We ran DFT-r2SCAN on ScTe2 [Immm] (+1% uniaxial strain along [010]) and found that its volume is 27.7 Å³ per atom. We ran vdW-DF3-opt1 on Zr$_4$TaGe$_3$ [I4/mcm, tetragonal] and found that its volume is 18.5 Å³ per atom. When KInTe [Cmcm] is calculated with PET-MAD-S 1.6 (machine-learned potential), the volume is 36.7 Å³ per atom. When ZnPbO$_3$ [R32, rhombohedral] is calculated with rMS-RPBEl, the volume is 12.9 Å³ per atom.